formula  system  theory  remark  harmonic wavenumber [cm-1]  anharmonic wavenumber (Morse estimate) [cm-1]  harmonic wavenumber with D in place of H [cm-1]
α-cristobalite SiO2(101) surface with 4.9 single silanol groups per nm²  band of the symmetric C-H stretch of CH2 bonded to C and O (the higher in wavenumber of 2 such; one mode per cell) at the reacting site after the step O-HfCl3* + glycol → O-HfCl2(OCH2CH2OH)* + HCl (earlier: HfCl4 binds at O-H and loses Cl as HCl), cell area 1.6 nm²  r2SCAN+rVV10  such values missed their lab check in r2SCAN+rVV10; the product may have lower forms  3029  2898  2202